Relaxed structures from a DFT study of Si(OEt)4 adsorbed on bare Cu(100)

They can include metastable forms and reference structures, such as a clean host or a free molecule. Learned potentials proposed many of the starting structures, and made any amorphous part.

A slab (C8Cu64H20O4Si), relaxed in r2SCAN+rVV10 with the first 32 atoms held:
97
Lattice="10.07 0 0 0 10.07 0 0 0 29" pbc="T T F"
Cu 1.259 1.259 5
Cu 3.776 1.259 5
Cu 6.294 1.259 5
Cu 8.811 1.259 5
Cu 1.259 3.776 5
Cu 3.776 3.776 5
Cu 6.294 3.776 5
Cu 8.811 3.776 5
Cu 1.259 6.294 5
Cu 3.776 6.294 5
Cu 6.294 6.294 5
Cu 8.811 6.294 5
Cu 1.259 8.811 5
Cu 3.776 8.811 5
Cu 6.294 8.811 5
Cu 8.811 8.811 5
Cu 0 0 6.78
Cu 2.518 0 6.78
Cu 5.035 0 6.78
Cu 7.553 0 6.78
Cu 0 2.518 6.78
Cu 2.518 2.518 6.78
Cu 5.035 2.518 6.78
Cu 7.553 2.518 6.78
Cu 0 5.035 6.78
Cu 2.518 5.035 6.78
Cu 5.035 5.035 6.78
Cu 7.553 5.035 6.78
Cu 0 7.553 6.78
Cu 2.518 7.553 6.78
Cu 5.035 7.553 6.78
Cu 7.553 7.553 6.78
Cu 1.262 1.265 8.566
Cu 3.777 1.266 8.569
Cu 6.288 1.258 8.567
Cu 8.807 1.261 8.562
Cu 1.262 3.777 8.569
Cu 3.774 3.767 8.57
Cu 6.292 3.772 8.568
Cu 8.815 3.78 8.566
Cu 1.242 6.303 8.586
Cu 3.779 6.281 8.555
Cu 6.312 6.3 8.586
Cu 8.816 6.317 8.611
Cu 1.242 8.807 8.585
Cu 3.776 8.822 8.555
Cu 6.313 8.802 8.588
Cu 8.81 8.791 8.611
Cu 2.519 0.002 10.29
Cu 5.03 0 10.302
Cu 7.547 0.023 10.303
Cu 10.062 0.046 10.289
Cu 2.515 2.517 10.318
Cu 5.037 2.515 10.315
Cu 7.555 2.513 10.309
Cu 10.068 2.527 10.311
Cu 0.005 5.02 10.307
Cu 2.519 5.032 10.302
Cu 5.031 5.03 10.291
Cu 7.558 5.001 10.296
Cu 2.548 7.544 10.272
Cu 5.008 7.558 10.272
Cu 7.54 7.545 10.405
Cu 0.032 7.557 10.409
H 5.484 7.636 12.478
H 1.564 9.238 12.464
O 7.505 7.353 12.624
O 10.059 7.947 12.631
H 5.927 5.162 12.704
H 2.466 6.896 12.761
H 8.136 4.075 13.148
H 0.206 5.327 13.062
H 6.521 10.053 13.143
C 6.184 7.233 13.228
C 1.171 8.556 13.228
H 8.977 0.24 13.286
H 9.486 3.045 13.611
C 5.837 5.812 13.582
C 2.206 7.531 13.617
Si 8.797 7.58 13.624
H 6.936 1.582 13.741
C 8.898 3.916 13.915
H 4.798 5.771 13.921
H 3.113 8.049 13.938
C 6.967 0.518 13.986
C 9.81 5.112 14.034
H 6.141 7.887 14.103
H 0.861 9.152 14.09
C 8.4 0.095 14.211
H 6.48 5.428 14.373
H 1.86 6.897 14.435
O 9.11 6.272 14.52
H 0.544 4.912 14.747
O 8.503 8.796 14.65
H 6.365 0.348 14.881
H 8.409 3.699 14.867
H 8.865 0.699 14.994

A slab (C8Cu64H20O4Si), relaxed in r2SCAN+rVV10 with the first 32 atoms held:
97
Lattice="10.07 0 0 0 10.07 0 0 0 29" pbc="T T F"
Cu 1.259 1.259 5
Cu 3.776 1.259 5
Cu 6.294 1.259 5
Cu 8.811 1.259 5
Cu 1.259 3.776 5
Cu 3.776 3.776 5
Cu 6.294 3.776 5
Cu 8.811 3.776 5
Cu 1.259 6.294 5
Cu 3.776 6.294 5
Cu 6.294 6.294 5
Cu 8.811 6.294 5
Cu 1.259 8.811 5
Cu 3.776 8.811 5
Cu 6.294 8.811 5
Cu 8.811 8.811 5
Cu 0 0 6.78
Cu 2.518 0 6.78
Cu 5.035 0 6.78
Cu 7.553 0 6.78
Cu 0 2.518 6.78
Cu 2.518 2.518 6.78
Cu 5.035 2.518 6.78
Cu 7.553 2.518 6.78
Cu 0 5.035 6.78
Cu 2.518 5.035 6.78
Cu 5.035 5.035 6.78
Cu 7.553 5.035 6.78
Cu 0 7.553 6.78
Cu 2.518 7.553 6.78
Cu 5.035 7.553 6.78
Cu 7.553 7.553 6.78
Cu 8.811 1.247 8.555
Cu 1.276 1.267 8.587
Cu 3.775 1.277 8.607
Cu 6.278 1.263 8.585
Cu 1.275 3.772 8.585
Cu 3.778 3.758 8.608
Cu 6.276 3.768 8.587
Cu 8.812 3.789 8.555
Cu 1.256 6.299 8.569
Cu 3.779 6.293 8.566
Cu 6.298 6.293 8.569
Cu 8.81 6.303 8.571
Cu 1.255 8.811 8.569
Cu 3.775 8.811 8.566
Cu 6.297 8.805 8.569
Cu 8.813 8.803 8.57
Cu 10.069 -0.001 10.305
Cu 7.582 2.522 10.272
Cu 10.04 2.513 10.271
Cu 7.554 5.035 10.306
Cu 10.065 5.039 10.294
Cu 2.52 5.072 10.299
Cu 5.038 5.055 10.308
Cu 5.033 7.546 10.315
Cu 0.003 7.555 10.318
Cu 2.521 7.558 10.315
Cu 7.55 7.55 10.318
Cu 2.514 10.049 10.306
Cu 5.033 10.032 10.298
Cu 7.558 10.066 10.293
Cu 2.501 2.525 10.395
Cu 5.052 2.509 10.395
H 0.47 2.376 12.463
H 7.081 2.631 12.469
O 5.067 2.303 12.614
O 2.483 2.709 12.613
H 6.687 0.165 12.794
H 0.869 4.842 12.782
H 5.041 4.898 13.143
H 2.385 0.07 13.249
C 6.385 2.249 13.231
C 1.164 2.761 13.226
H 4.077 9.665 13.387
C 6.753 0.849 13.648
Si 3.774 2.503 13.613
C 0.792 4.162 13.638
H 3.471 5.533 13.631
H 7.787 0.837 14.004
H 9.826 4.176 13.983
C 4.378 5.047 14.009
C 3.212 10.017 13.964
H 1.143 2.068 14.073
H 6.406 2.943 14.077
H 6.105 0.485 14.447
H 1.433 4.526 14.442
O 3.528 1.218 14.567
O 4.02 3.774 14.583
H 5.328 6.86 14.625
H 2.606 8.067 14.592
C 2.843 9.033 15.044
C 5.058 5.893 15.055
H 5.967 5.408 15.413
H 1.972 9.379 15.601
H 3.669 8.899 15.743
H 4.397 6.06 15.906

A slab (C8Cu64H20O4Si), relaxed in r2SCAN+rVV10 with the first 32 atoms held:
97
Lattice="10.07 0 0 0 10.07 0 0 0 29" pbc="T T F"
Cu 1.259 1.259 5
Cu 3.776 1.259 5
Cu 6.294 1.259 5
Cu 8.811 1.259 5
Cu 1.259 3.776 5
Cu 3.776 3.776 5
Cu 6.294 3.776 5
Cu 8.811 3.776 5
Cu 1.259 6.294 5
Cu 3.776 6.294 5
Cu 6.294 6.294 5
Cu 8.811 6.294 5
Cu 1.259 8.811 5
Cu 3.776 8.811 5
Cu 6.294 8.811 5
Cu 8.811 8.811 5
Cu 0 0 6.78
Cu 2.518 0 6.78
Cu 5.035 0 6.78
Cu 7.553 0 6.78
Cu 0 2.518 6.78
Cu 2.518 2.518 6.78
Cu 5.035 2.518 6.78
Cu 7.553 2.518 6.78
Cu 0 5.035 6.78
Cu 2.518 5.035 6.78
Cu 5.035 5.035 6.78
Cu 7.553 5.035 6.78
Cu 0 7.553 6.78
Cu 2.518 7.553 6.78
Cu 5.035 7.553 6.78
Cu 7.553 7.553 6.78
Cu 1.26 1.265 8.569
Cu 3.769 1.257 8.567
Cu 6.289 1.26 8.562
Cu 8.816 1.266 8.564
Cu 1.256 3.767 8.569
Cu 3.772 3.772 8.565
Cu 6.298 3.782 8.565
Cu 8.816 3.78 8.569
Cu 1.26 6.283 8.556
Cu 3.793 6.3 8.586
Cu 6.297 6.318 8.612
Cu 8.795 6.306 8.589
Cu 1.258 8.819 8.558
Cu 3.793 8.8 8.589
Cu 6.292 8.792 8.611
Cu 8.797 8.806 8.585
Cu 0.001 0.003 10.292
Cu 5.027 0.019 10.299
Cu 7.548 0.045 10.284
Cu 2.519 2.514 10.314
Cu 5.035 2.515 10.301
Cu 7.551 2.528 10.304
Cu 10.068 2.517 10.316
Cu 0.003 5.033 10.303
Cu 2.513 5.029 10.29
Cu 5.035 5.001 10.293
Cu 7.557 5.027 10.304
Cu 0.026 7.545 10.281
Cu 2.492 7.554 10.277
Cu 2.511 10.069 10.303
Cu 5.025 7.54 10.409
Cu 7.582 7.57 10.413
H 2.965 7.471 12.491
H 9.015 9.426 12.527
H 10.023 7.133 12.729
O 5.002 7.343 12.674
O 7.499 8.057 12.703
H 4.919 10.065 12.659
H 3.604 5.056 12.758
H 6.326 4.828 13.057
H 7.982 5.45 13.058
H 6.877 1.396 13.27
H 5.388 2.341 13.309
C 3.686 7.145 13.257
C 8.664 8.709 13.282
C 7.244 4.9 13.647
C 3.455 5.704 13.63
C 9.746 7.715 13.617
C 5.101 0.26 13.716
Si 6.191 7.87 13.684
C 5.925 1.521 13.794
H 7.625 3.886 13.791
H 2.425 5.574 13.969
H 0.567 8.251 13.956
H 3.573 7.81 14.12
H 4.121 0.4 14.183
H 8.352 9.278 14.164
H 4.128 5.385 14.428
H 9.432 7.027 14.403
O 5.756 9.255 14.4
H 6.121 1.79 14.835
O 6.474 6.88 14.923
C 6.994 5.551 14.991
H 6.275 4.962 15.569
H 7.918 5.596 15.574

A slab (C8Cu64H20O4Si), relaxed in r2SCAN+rVV10 with the first 32 atoms held:
97
Lattice="10.07 0 0 0 10.07 0 0 0 29" pbc="T T F"
Cu 1.259 1.259 5
Cu 3.776 1.259 5
Cu 6.294 1.259 5
Cu 8.811 1.259 5
Cu 1.259 3.776 5
Cu 3.776 3.776 5
Cu 6.294 3.776 5
Cu 8.811 3.776 5
Cu 1.259 6.294 5
Cu 3.776 6.294 5
Cu 6.294 6.294 5
Cu 8.811 6.294 5
Cu 1.259 8.811 5
Cu 3.776 8.811 5
Cu 6.294 8.811 5
Cu 8.811 8.811 5
Cu 0 0 6.78
Cu 2.518 0 6.78
Cu 5.035 0 6.78
Cu 7.553 0 6.78
Cu 0 2.518 6.78
Cu 2.518 2.518 6.78
Cu 5.035 2.518 6.78
Cu 7.553 2.518 6.78
Cu 0 5.035 6.78
Cu 2.518 5.035 6.78
Cu 5.035 5.035 6.78
Cu 7.553 5.035 6.78
Cu 0 7.553 6.78
Cu 2.518 7.553 6.78
Cu 5.035 7.553 6.78
Cu 7.553 7.553 6.78
Cu 1.254 1.252 8.584
Cu 3.774 1.262 8.571
Cu 6.294 1.26 8.574
Cu 8.814 1.255 8.587
Cu 1.265 3.776 8.569
Cu 3.779 3.778 8.573
Cu 6.291 3.779 8.574
Cu 8.809 3.775 8.572
Cu 1.262 6.296 8.572
Cu 3.78 6.291 8.573
Cu 6.293 6.293 8.575
Cu 8.812 6.296 8.574
Cu 1.254 8.818 8.584
Cu 3.776 8.812 8.571
Cu 6.293 8.81 8.574
Cu 8.814 8.817 8.587
Cu 2.521 0.001 10.312
Cu 5.025 0.005 10.302
Cu 7.537 0 10.313
Cu 0.009 2.532 10.3
Cu 2.525 2.519 10.309
Cu 5.035 2.518 10.313
Cu 7.547 2.523 10.306
Cu 0.001 5.029 10.3
Cu 2.517 5.036 10.31
Cu 5.036 5.035 10.316
Cu 7.555 5.037 10.309
Cu 0.004 7.545 10.305
Cu 7.551 7.549 10.308
Cu 2.532 7.552 10.303
Cu 5.035 7.552 10.312
Cu 10.061 0.001 10.358
H 0.336 7.929 12.284
H 0.216 2.119 12.455
H 6.691 9.637 12.612
H 7.807 2.431 12.825
H 4.859 8.014 13.003
H 0.007 6.375 13.078
O 9.503 0.373 13.151
C 0.199 7.435 13.272
C 9.782 1.763 13.371
H 2.301 7.157 13.546
C 8.536 2.576 13.633
H 6.399 7.351 13.58
C 6.273 9.501 13.627
H 8.785 3.64 13.669
C 5.653 8.129 13.75
H 5.526 0.218 13.767
O 9.104 7.96 13.883
C 1.465 7.624 14.076
H 0.431 1.859 14.19
H 1.695 8.683 14.21
Si 8.878 9.504 14.339
H 8.062 2.293 14.574
O 7.29 9.705 14.607
H 5.215 7.991 14.74
H 1.373 7.16 15.06
O 9.628 9.931 15.712
H 8.412 7.706 16.741
C 9.106 9.73 17.027
H 8.102 0.093 17.086
H 0.004 7.831 17.339
C 9.075 8.265 17.404
H 9.758 0.219 17.702
H 8.712 8.147 18.427

The free adsorbate (C8H20O4Si), relaxed in r2SCAN+rVV10:
33
C8H20O4Si
Si 0.205 0.159 -0.032
C 0.088 -3.227 0.867
C 1.166 -2.164 0.899
O 0.614 -0.873 1.156
H -0.594 -3.059 0.032
H -0.484 -3.217 1.795
H 0.537 -4.215 0.748
H 1.726 -2.157 -0.043
H 1.878 -2.367 1.704
C -1.519 3.502 1.052
C -0.733 2.646 0.088
O -0.239 1.498 0.78
H -1.891 4.397 0.549
H -2.37 2.947 1.449
H -0.89 3.808 1.888
H -1.362 2.336 -0.756
H 0.113 3.208 -0.326
C 3.692 0.239 -0.263
C 2.589 1.162 -0.733
O 1.412 0.435 -1.086
H 3.407 -0.268 0.66
H 3.908 -0.514 -1.023
H 4.604 0.808 -0.072
H 2.357 1.903 0.042
H 2.9 1.706 -1.629
C -3.065 -1.502 -1.453
C -2.285 -0.687 -0.449
O -0.99 -0.408 -0.982
H -2.563 -2.451 -1.649
H -4.068 -1.711 -1.077
H -3.151 -0.962 -2.396
H -2.8 0.258 -0.238
H -2.193 -1.228 0.5

A slab (C8Cu64H20O4Si), relaxed in rev-vdW-DF2 with the first 32 atoms held:
97
Lattice="10.204 0 0 0 10.204 0 0 0 29.3857" pbc="T T F"
Cu 1.276 1.276 5.067
Cu 3.826 1.276 5.067
Cu 6.378 1.276 5.067
Cu 8.928 1.276 5.067
Cu 1.276 3.826 5.067
Cu 3.826 3.826 5.067
Cu 6.378 3.826 5.067
Cu 8.928 3.826 5.067
Cu 1.276 6.378 5.067
Cu 3.826 6.378 5.067
Cu 6.378 6.378 5.067
Cu 8.928 6.378 5.067
Cu 1.276 8.928 5.067
Cu 3.826 8.928 5.067
Cu 6.378 8.928 5.067
Cu 8.928 8.928 5.067
Cu 0 0 6.87
Cu 2.551 0 6.87
Cu 5.102 0 6.87
Cu 7.653 0 6.87
Cu 0 2.551 6.87
Cu 2.551 2.551 6.87
Cu 5.102 2.551 6.87
Cu 7.653 2.551 6.87
Cu 0 5.102 6.87
Cu 2.551 5.102 6.87
Cu 5.102 5.102 6.87
Cu 7.653 5.102 6.87
Cu 0 7.653 6.87
Cu 2.551 7.653 6.87
Cu 5.102 7.653 6.87
Cu 7.653 7.653 6.87
Cu 1.279 1.28 8.677
Cu 3.827 1.281 8.681
Cu 6.373 1.273 8.679
Cu 8.925 1.274 8.673
Cu 1.279 3.825 8.679
Cu 3.824 3.816 8.679
Cu 6.376 3.819 8.676
Cu 8.932 3.826 8.675
Cu 1.258 6.385 8.694
Cu 3.827 6.365 8.663
Cu 6.395 6.382 8.693
Cu 8.932 6.397 8.718
Cu 1.258 8.923 8.694
Cu 3.826 8.94 8.665
Cu 6.396 8.919 8.698
Cu 8.927 8.907 8.72
Cu 2.551 -0.001 10.43
Cu 7.649 0.015 10.442
Cu 10.197 0.037 10.426
Cu 5.104 2.547 10.449
Cu 7.655 2.543 10.444
Cu 10.202 2.556 10.445
Cu 0.005 5.083 10.439
Cu 2.552 5.099 10.436
Cu 5.098 5.094 10.418
Cu 7.658 5.066 10.427
Cu 2.577 7.646 10.401
Cu 5.075 7.657 10.403
Cu 5.099 10.201 10.441
Cu 2.549 2.549 10.453
Cu 7.64 7.643 10.532
Cu 0.024 7.655 10.536
H 5.577 7.549 12.646
H 1.541 9.245 12.682
O 7.609 7.317 12.827
H 6.06 5.078 12.909
O 10.171 7.939 12.853
H 2.467 6.899 12.965
H 0.116 5.252 13.204
C 6.279 7.171 13.416
C 1.152 8.552 13.45
H 8.237 3.913 13.474
H 6.539 10.045 13.496
H 9.009 0.087 13.558
C 5.951 5.742 13.784
C 2.203 7.531 13.83
Si 8.903 7.537 13.844
H 9.661 2.947 13.91
H 4.902 5.689 14.117
H 6.973 1.423 14.164
C 9.052 3.817 14.206
C 9.93 5.051 14.222
H 3.113 8.06 14.154
H 6.204 7.837 14.291
H 0.845 9.148 14.324
C 7.018 0.34 14.352
C 8.465 10.117 14.506
H 6.596 5.374 14.593
O 9.221 6.206 14.727
H 1.866 6.885 14.654
H 0.594 4.897 14.883
O 8.592 8.733 14.91
H 8.624 3.626 15.201
H 6.445 0.121 15.266
H 8.962 0.504 15.292

A slab (C8Cu64H20O4Si), relaxed in vdW-DF2 with the first 32 atoms held:
97
Lattice="10.6168 0 0 0 10.6168 0 0 0 30.5747" pbc="T T F"
Cu 1.327 1.327 5.272
Cu 3.981 1.327 5.272
Cu 6.636 1.327 5.272
Cu 9.289 1.327 5.272
Cu 1.327 3.981 5.272
Cu 3.981 3.981 5.272
Cu 6.636 3.981 5.272
Cu 9.289 3.981 5.272
Cu 1.327 6.636 5.272
Cu 3.981 6.636 5.272
Cu 6.636 6.636 5.272
Cu 9.289 6.636 5.272
Cu 1.327 9.289 5.272
Cu 3.981 9.289 5.272
Cu 6.636 9.289 5.272
Cu 9.289 9.289 5.272
Cu 0 0 7.148
Cu 2.655 0 7.148
Cu 5.308 0 7.148
Cu 7.963 0 7.148
Cu 0 2.655 7.148
Cu 2.655 2.655 7.148
Cu 5.308 2.655 7.148
Cu 7.963 2.655 7.148
Cu 0 5.308 7.148
Cu 2.655 5.308 7.148
Cu 5.308 5.308 7.148
Cu 7.963 5.308 7.148
Cu 0 7.963 7.148
Cu 2.655 7.963 7.148
Cu 5.308 7.963 7.148
Cu 7.963 7.963 7.148
Cu 1.33 1.334 9.026
Cu 3.982 1.335 9.029
Cu 6.631 1.328 9.027
Cu 9.286 1.331 9.022
Cu 1.33 3.98 9.029
Cu 3.979 3.972 9.029
Cu 6.634 3.976 9.026
Cu 9.294 3.981 9.025
Cu 1.311 6.64 9.04
Cu 3.983 6.621 9.01
Cu 6.654 6.642 9.044
Cu 1.31 9.287 9.041
Cu 3.981 9.304 9.011
Cu 6.655 9.284 9.046
Cu 9.292 6.654 9.065
Cu 9.288 9.273 9.066
Cu 2.655 0.002 10.839
Cu 5.304 0.003 10.849
Cu 10.609 0.04 10.835
Cu 2.656 5.305 10.848
Cu 5.306 5.303 10.833
Cu 7.968 5.276 10.839
Cu 2.678 7.955 10.806
Cu 5.281 7.969 10.806
Cu 7.958 0.023 10.85
Cu 2.652 2.653 10.865
Cu 5.31 2.653 10.862
Cu 7.964 2.651 10.86
Cu 10.615 2.661 10.863
Cu 0.004 5.293 10.855
Cu 0.021 7.964 10.919
Cu 7.96 7.957 10.929
H 5.923 8.11 13.234
H 1.564 9.558 13.295
O 7.944 7.798 13.477
O 10.538 8.335 13.51
H 6.272 5.622 13.57
H 2.394 7.174 13.582
H 10.605 5.601 13.939
C 6.569 7.724 14.028
H 7.081 0.041 14.06
C 1.169 8.901 14.073
H 8.437 4.38 14.153
H 9.554 0.202 14.344
C 6.161 6.306 14.416
C 2.187 7.822 14.439
Si 9.246 7.992 14.503
H 9.78 3.338 14.636
H 5.107 6.31 14.71
H 3.123 8.305 14.735
H 7.508 1.584 14.802
C 9.22 4.24 14.902
C 10.177 5.43 14.934
H 6.497 8.4 14.882
H 0.921 9.51 14.945
C 7.499 0.501 14.958
C 8.924 0.015 15.222
H 6.754 5.935 15.253
H 1.84 7.208 15.272
O 9.51 6.647 15.411
H 0.383 5.241 15.627
O 8.973 9.208 15.577
H 6.851 0.279 15.809
H 8.755 4.089 15.879
H 9.36 0.543 16.073
